NiF2 on Ni/Si-terminated NiSi(111) by detailed balance with unit sticking on rev-vdW-DF2 (remark: this method missed its lab check on binding energies; some starts fell apart, so it may be short-lived) => lg(k_des/s⁻¹) at T = 200 °C -29.2, lg(k_des/s⁻¹) at T = 300 °C -21.1, lg(k_des/s⁻¹) at T = 400 °C -15.5
wet-etch step in which aqueous OH⁻ breaks the Sn-O bond of the SnO2 cluster model Sn(OH)3-OSn(OH)3, 1 M etchant, +4 explicit H2O, hydrolytic cleavage by ωB97M-V/C-PCM//B3LYP-D4 (remark: this method missed its lab check; the change with temperature is unreliable; the metal has fewer neighbors than in many solids, so may react far more easily than its film; the metal may hold too few waters; ωB97M-V's barriers on metals are below measured ones; forms with a further bridge, which can be much lower, were left out) => log10 of the reaction rate per bond in 1/s from the Eyring equation at 80 °C with 1 M etchant 5.7
the reaction NbBr5* → NbBr4* + Br* on Si-terminated NbSi2(10-12) by harmonic transition-state theory on rev-vdW-DF2 (remark: this method missed its lab check on barriers; it probably has a faster way to split) => lg(k_fwd/s⁻¹) at 200 °C 11.3, lg(k_fwd/s⁻¹) at 300 °C 11.5, lg(k_fwd/s⁻¹) at 400 °C 11.7, log₁₀(k_−1/s⁻¹), reverse step, per site with θ = 1 for each reacting adsorbate, T = 300 °C 2.5, log10 of the reactive uptake coefficient per gas-surface collision at T = 300 °C 0.0
β-Si3N4(0001) (NH2: 6.0 nm⁻², NH: 6.0 nm⁻²), etch step (*N)2SiF2 + HF(g) + MeOH(g) → (*N)SiF3 + *NH + CH3OH(g) (HF breaking the Si-N back bond, with MeOH as the proton's relay; once the site has reacted with 1 HF; the site also has a dative bond to *NH2), simulation cell of 1.50 nm² by rev-vdW-DF2//r²SCAN+rVV10 (remark: not checked against measurements) => net energy change from isolated reactants to isolated products -0.51 eV, ΔE (separated reactants → adsorbed products) -0.99 eV
Ti-alloyed polar Pca2₁ Hf0.5Zr0.5O2 with Ti on 6.25% of cation sites, epitaxially strained to the (001) plane of the polar phase at +3% biaxial strain, in its own lowest-energy orientation, single Hf15Zr15Ti2O64 SQS by HSE06 on r²SCAN+rVV10 geometries (remark: not checked against measurements) => theoretical band gap (counting any defect levels) 4.85 eV
low-density a-InGaZnO4 (ρ = 4.75 g/cm³), In atom (bonded to 5 O; 2.20 Å from the defect) at an O vacancy holding one H (charge -1; as H on metal; the missing O was bonded to 3 In; nearest metals In at 2.0 Å, In at 2.2 Å, In at 2.3 Å, Ga at 3.2 Å and Zn at 3.6 Å) by DFT-r2SCAN (remark: not checked against measurements; a learned potential made the glass; it may ionize in a larger cell; metals trap two of the electrons, and in HSE06 such forms are almost never as stable as charge +1; without the cell's charged background, about 0.2 eV higher per unit of positive charge; with the core hole its sign may differ) => initial-state ΔBE(In 1s) vs. the In mean in the defect-free film 0.25 eV, defect-induced initial-state shift in the In 1s binding energy of the same atom 0.00 eV
Rh5Ga2As [Pbam], r2SCAN cell and atomic positions, with b > a > c by LAK => areal ballistic conductance for transport normal to the (111) plane 0.443 ×10¹⁵ S/m²
CH3NH on Al/Rh-terminated RhAl(110) by r²SCAN+rVV10//rev-vdW-DF2 (remark: the same calculation in rev-vdW-DF2 missed its lab check) => formation energy w.r.t. CH4(g) + NH3(g) + H2(g) 0.43 eV
loss of one H atom from adsorbed MoHF5 to the Mo(110) surface, leaving MoF5* and H* by RPBE//rev-vdW-DF2 (remark: the barrier may be too low, as DFT didn't follow the whole path) => ETS − EIS, with the adsorbed reactant as initial state 0.53 eV
a-SiO2 (4.1 OH/nm²), full inhibitor layer of pinacolborane (bound by HBpin + H* → BC6H12O2* + H2), A = 1.45 nm², θ = 2.8 molecules nm⁻² by optB88-vdW//r²SCAN+rVV10 (remark: r2SCAN+rVV10 missed its lab check on layers' densities and losses; one patch of a glass that a learned potential made; sensitive to the site; the slab has a lower form; this layer may not form) => mean energy of reaction per molecule -1.51 eV, reaction energy for returning the most weakly bound molecule to the layer -1.16 eV
Hf0.5Zr0.5O2:La (6.25 cat%) in the monoclinic P21/c phase with compensating V_O on 1.56% of sites, epitaxially strained to the (111) plane of the polar phase at +1% biaxial strain, in its own lowest-energy orientation, single Hf15Zr15La2O63 SQS by r²SCAN+rVV10 => cell volume normalised by the number of cation sites 33.75 Å^3, mean of the two in-plane normal stresses (positive in tension) -4.6 GPa
NbReSi [P-62m], r2SCAN lattice parameters and atomic positions by r²SCAN + Boltzmann transport with a constant mean free path (remark: this method missed its lab check; the bands' parts of the mean Hall coefficient nearly cancel, so unequal scattering could change even its sign; so anisotropic that a polycrystal's value can lie far from the mean) => apparent carrier density 1/(e·abs(⟨RH⟩)) at 295 K 14.8 ×10²² cm⁻³, carrier Hall mobility normalised to a mean free path of 1 nm at 295 K 0.233 cm2/V·s
Cl on O's site in amorphous In-Ga-Zn oxide (In:Ga:Zn = 4:2:3), at an O site originally bonded to Ga at 1.89 Å, Ga at 1.92 Å, In at 2.29 Å, In at 2.30 Å, Fermi level at the conduction band minimum, against ½Cl2 and ½O2 by DFT-r2SCAN (remark: a learned potential made the glass; not checked against measurements; one site in one model; in a larger cell the conduction band may take its electrons; includes a lasting rearrangement of the glass) => formation energy in charge state -1 4.78 eV
AlMe2Cl adsorbed on bare In0.5Ga0.5As(110), coverage 0.69 per nm², intact by HSE06-D3//r²SCAN+rVV10 (remark: the same calculation in r2SCAN+rVV10 missed its lab check; the alloy is an ordered stand-in; counts from the monomer, though the vapour can be largely dimers) => binding energy to the surface (negative if bound) -1.89 eV
gaseous GeCl(OH)⁻, doublet, anion of: chloro(hydroxo)germanium by ωB97X-D3(BJ) => Hirshfeld charge of the germanium atom -0.24 e, Hirshfeld charge of the chlorine atom -0.43 e, OH group charge (Hirshfeld) -0.33 e, Hirshfeld spin population on the Ge atom 0.86, Hirshfeld spin population on the Cl atom 0.06, Hirshfeld Nα − Nβ for the hydroxo ligand 0.08
a-InGaZnO (In:Ga:Zn = 2:1:1), O atom (bonded to 2 In and 1 Ga; 3.47 Å from the defect) at an O vacancy holding one H (charge -1; as H on metal; the missing O was bonded to 2 In and 1 Ga; nearest metals Ga at 1.5 Å, In at 1.7 Å, In at 2.3 Å, Ga at 3.8 Å and In at 3.9 Å) by LAK on r²SCAN geometries (remark: such values missed their lab check; a learned potential made the glass; metals trap two of the electrons, and in HSE06 such forms are almost never as stable as charge +1) => C_Q (e²qQ/h) of ¹⁷O 4.96 MHz
Si(OSiH3)2(OH)-OSiH3 (SiO2 cluster model) + H3PO4 + H3O⁺ at TS1 of aqueous Si-O bond cleavage, 3 further explicit waters, etchant at 1 mol/L, its parts already together, associative path; at this point: Si-O forms by ωB97M-V/SMD//B3LYP-D4 => Si–O(leaving group) Wiberg bond index 0.73, central Si atomic charge (IAO) 1.89 e, net atomic charge of the leaving O from IAO population analysis -1.00 e, forming-bond Si–O Wiberg index 0.26
a-InGaZnO (In:Ga:Zn = 10:1:1), O atom (bonded to 3 In; 3.38 Å from the defect) at an O vacancy (charge +2; the missing O was bonded to 4 In; nearest metals In at 2.1 Å, In at 2.4 Å, In at 2.6 Å, In at 2.6 Å and Zn at 3.4 Å) by HSE06 on r²SCAN geometries (remark: such values missed their lab check; a learned potential made the glass) => C_Q (e²qQ/h) of ¹⁷O 5.20 MHz
the reaction CH3NH* → CH2NH* + H* on Ru/Si-terminated CsCl-type RuSi(110) by RPBE//rev-vdW-DF2 (remark: not checked against measurements) => ΔE_rxn (species adsorbed separately) 0.62 eV
interstitial H in non-crystalline In-Zn oxide of metal ratio In:Zn = 1:2, charge -1 (hydroxyl), O–Zn bond lengths 1.97 and 2.19 Å, H to next O 1.9 Å by DFT-r2SCAN (remark: a learned potential made the glass; this method's wavenumbers just missed their lab check) => harmonic O–H stretch wavenumber 3495 cm^-1, length of the O–H bond 0.976 angstrom, Bader net charge on hydrogen 0.57 e
pristine W(100), one impact of a neutral 15 eV He atom, projectile launched perpendicular to the surface, aimed to miss top-layer tungsten by 1.45 Å and tungsten 1.5 Å deep by 1.35 Å, 0 K substrate, depths taken from the highest host atom, negative above it by r²SCAN molecular dynamics (remark: one trajectory, not a mean) => instantaneous penetration depth of the projectile at 0.5 fs -3.17 angstrom, instantaneous penetration depth of the projectile at 2.9 fs -2.52 angstrom, instantaneous penetration depth of the projectile at 5.3 fs -1.87 angstrom, instantaneous penetration depth of the projectile at 7.8 fs -1.22 angstrom, instantaneous penetration depth of the projectile at 10.4 fs -0.58 angstrom, instantaneous penetration depth of the projectile at 13.2 fs 0.06 angstrom
wurtzite AlN [P63mc], P on Al's site, charge -2 by DFT-r2SCAN (remark: such values missed their lab check) => initial-state N 1s core-level binding energy shift relative to the pristine crystal for an atom 5.0 Å from the defect center -1.26 eV
reaction Al(CH3CH(CH2)CH3)2(Me-amd)* → Al(CH3CH(CH2)CH3)(Me-amd)* + CH3CH(CH2)CH3* on Al-terminated RuAl(100), Me-amd: N,N'-dimethylacetamidinate by rev-vdW-DF2 => Al-C separation at the saddle point for the dissociating bond 3.73 angstrom, absolute value of the transition-state imaginary frequency, frozen slab 142 cm^-1, net atomic Bader charges summed over the adsorbate in the transition state -0.52 e, E_ZPE(TS) − E_ZPE(IS) -0.08 eV
a single W adatom on Ru(0001) with Si in a quarter of its top layer by RPBE (remark: the same calculation in r2SCAN+rVV10 missed its lab check on metal adatoms; the added element's arrangement is assumed) => adatom adsorption energy, E_ads = E(slab+atom) − E(slab) − E(atom) -5.893 eV
polar orthorhombic (Pca21) Hf0.5Zr0.5O2 with La on 6.25% of the cation sites, Ce on 3.12% of the cation sites and compensating vacancies on 1.56% of the O sites, stress-free, one quasi-random Zr15Hf14La2CeO63 cell by DFT-r2SCAN (remark: not checked against measurements) => orientationally averaged ε∞ 4.91
AlSb [F-43m], perfect screw dislocation, Burgers vector 1/2⟨110⟩, line along ⟨110⟩, core structure: shuffle set, in the middle of a six-membered ring, dipole array with cores 21 Å apart by HSE06 on r²SCAN geometries (remark: this method missed its lab check) => HOMO position above bulk Ev, bulk bandgap 1.79 eV 0.23 eV, lowest unoccupied level relative to the bulk VBM (bulk band gap 1.79 eV) 1.32 eV
(010)-oriented monoclinic HfO2 between two (001)-oriented TiN electrodes, O atom (bonded to 2 Hf at 1.99 to 2.01 Å and 1 Ti at 2.36 Å; 2.0 Å from the defect's centre; 2.3 Å into the monoclinic HfO2(010) from the electrode's outer plane) at an O vacancy (4.2 Å into the monoclinic HfO2(010) from the electrode's outer plane) in a stack by r²SCAN ΔSCF (remark: atoms' shifts narrowly missed their lab check; one small model of the interface; the stack has a lower, rebuilt form; atoms move off their sites) => O 1s binding energy shift with respect to the same atom without the defect 0.23 eV
gas-phase ion-pair formation e⁻ + TiF4(NHMe2) → TiF4⁻ + HNMe2⁺ + e⁻ by B2GP-PLYP-D3(BJ)//ωB97X-D3(BJ) (remark: not checked against measurements) => Eth (thermochemical, 0 K) 7.55 eV
organosilicate glass (SiCOH) with CH2 as a quarter of its bridges (modelled as Si32C16O48H32), reaction Si-C + NH3 → Si-NH2 + H-C of one molecule with one Si-C bond, at one 1.86 Å bond picked for a low transition state, with the attacked Si bonded to 2 O and 2 C, and the leaving C to 2 H and 2 Si at angles of 105°, 106° and 126° to the bond by transition-state theory on r²SCAN+rVV10 (remark: not checked against measurements; the glass is a bond-switching model; no tunnelling or back reaction) => decadic logarithm of the kinetic prefactor in s⁻¹ with the zero-point vibrational term at 900 °C 9.8
Ti-alloyed polar Pca2₁ Hf0.5Zr0.5O2 with Ti on 18.8% of cation sites, at zero stress, single quasirandom Hf13Zr13Ti6O64 supercell without domain walls, tensor axes: 1 long axis, 3 along P (P = 0 in fluorite) by DFT (LDA) (remark: not checked against measurements) => stiffness tensor element c11 354 GPa, stiffness tensor element c22 388 GPa, stiffness tensor element c33 372 GPa, stiffness tensor element c23 123 GPa, stiffness tensor element c13 97 GPa, stiffness tensor element c12 135 GPa
Cl-covered Si(110), reaction GeH4(g) + Cl* → H* + GeH3Cl(g) (exchange with a surface group; the two bonds swap partners) at a surface Si atom, 1.25 nm² cell by r²SCAN+rVV10 (remark: includes the strain of a crowded layer) => R(H-Si) in the transition-state geometry, new bond 1.61 angstrom, R(Ge-Cl) in the transition-state geometry, new bond 2.42 angstrom, R(H-Ge) in the transition-state geometry, bond broken 2.02 angstrom, R(Si-Cl) in the transition-state geometry, bond broken 2.21 angstrom, lower bound on the TS imaginary frequency 245 cm^-1
Al-terminated D023 Al3Zr(001) with a flat, clean surface, termination whose top layer sits 2.14 Å above the next (Al/Zr) layer, primitive surface unit cell by PBEsol + Boltzmann transport (remark: the same calculation in r2SCAN missed its lab check on pure metals) => diffusivity of surface scattering, 1 - p (0 if perfectly specular) 0.048, Δρ·d per surface, thick-film limit 1.16 μΩ cm nm, unrelaxed 1 − p, with p the Fuchs specularity parameter (0 for specular reflection) 0.043, thickness-normalised excess resistivity Δρ·d for one surface of a thick film, 100% diffuse scattering 24.36 μΩ cm nm